First-principles data

| formula | symmetry | system | theory | calculated occupied-unoccupied gap [eV] |
|---|---|---|---|---|
| Ru2PdPtSi4 | Pm | Zn_Ru defect (site 2 of 2), 25% Zn | GGA-PBE | 0.000 |